compound & symmetry & method & result \\
\hline
Hf$_5$Si$_3$C & P6$_3$/mcm, No. 193 & r2SCAN & E$_{form}$ -0.87 eV atom⁻¹ \\
Br1 I1 Mn2 O1 & I4mm & r2SCAN & maximum local magnetic moment 3.96 Bohr magnetons; μ$_{0M}$ 0.00 T; energy of the lowest non-ferromagnetic order relative to the ferromagnetic state -156.9 meV per magnetic atom \\